Simulation summary

r²SCAN predicts that interstitial H in loosely packed, low-density amorphous InGaZnO4 (5.24 g/cm³) (charge +1, as a hydroxyl whose O is bonded to Zn at 1.97 Å, Zn at 2.17 Å, In at 2.20 Å, with the next O 2.48 Å from H) (remark: a learned potential made the glass; this method's wavenumbers just missed their lab check) has a ν_O-H (harmonic) of 3676 cm⁻¹, an O–H bond length of 0.970 angstrom and a Bader charge of H of 0.58 e.
r²SCAN predicts that interstitial H in amorphous In-Zn-O with an In/Zn atomic ratio of 5/1 (charge +1, as a hydroxyl whose O is bonded to Zn at 2.04 Å, In at 2.25 Å, In at 2.37 Å, with the next O 2.11 Å from H) (remark: a learned potential made the glass; this method's wavenumbers just missed their lab check) has a ν_O-H (harmonic) of 3663 cm⁻¹, an O–H bond length of 0.969 angstrom and a Bader charge of H of 0.55 e.
r²SCAN gives interstitial H in amorphous In-Zn-O with an In/Zn atomic ratio of 1/3 (charge +1, as a hydroxyl whose O is bonded to Zn at 1.94 Å, Zn at 1.97 Å, Zn at 2.09 Å, with the next O 1.55 Å from H) (remark: a learned potential made the glass; this method's wavenumbers just missed their lab check) a ν_O-H (harmonic) of 2713 cm⁻¹, an O–H bond length of 1.015 angstrom and a Bader charge of H of 0.62 e.
r²SCAN gives H interstitial in 2:1:3 (In:Ga:Zn) amorphous In-Ga-Zn oxide (charge +1, as a hydroxyl whose O is bonded to Zn at 1.89 Å, Zn at 2.04 Å, In at 2.30 Å, with the next O 1.98 Å from H) (remark: a learned potential made the glass; this method's wavenumbers just missed their lab check) a ν_O-H (harmonic) of 3645 cm⁻¹, an O–H bond length of 0.970 angstrom and a Bader charge of H of 0.58 e.
r²SCAN gives interstitial H in amorphous In-Ga-Zn oxide (In:Ga:Zn = 5:1:3) (charge -1, as a hydroxyl whose O is bonded to Zn at 1.91 Å, In at 2.14 Å, In at 2.47 Å, with the next O 1.67 Å from H) (remark: a learned potential made the glass; this method's wavenumbers just missed their lab check) a ν_O-H (harmonic) of 3111 cm⁻¹, an O–H bond length of 0.993 angstrom and a Bader charge of H of 0.62 e.
r²SCAN predicts that interstitial H in amorphous In-Ga-O with an In/Ga atomic ratio of 2/1 (charge +1, as a hydroxyl whose O is bonded to Ga at 1.99 Å, Ga at 2.01 Å, In at 2.31 Å, with the next O 1.49 Å from H) (remark: a learned potential made the glass; this method's wavenumbers just missed their lab check) has a ν_O-H (harmonic) of 2601 cm⁻¹, an O–H bond length of 1.022 angstrom and a Bader charge of H of 0.63 e.
r²SCAN gives interstitial H in amorphous In-Ga oxide (In:Ga = 1:1) (charge +1, as a hydroxyl whose O is bonded to Ga at 1.96 Å, In at 2.09 Å, with the next O 1.6 Å from H) (remark: a learned potential made the glass; this method's wavenumbers just missed their lab check) a ν_O-H (harmonic) of 2847 cm⁻¹, an O–H bond length of 1.008 angstrom and a Bader charge of H of 0.64 e.
r²SCAN gives H interstitial in 1:4:1 (In:Ga:Zn) amorphous In-Ga-Zn oxide (charge +1, as a hydroxyl whose O is bonded to Ga at 1.85 Å, In at 2.11 Å, with the next O 1.56 Å from H) (remark: a learned potential made the glass; this method's wavenumbers just missed their lab check) a ν_O-H (harmonic) of 2677 cm⁻¹, an O–H bond length of 1.019 angstrom and a Bader charge of H of 0.63 e.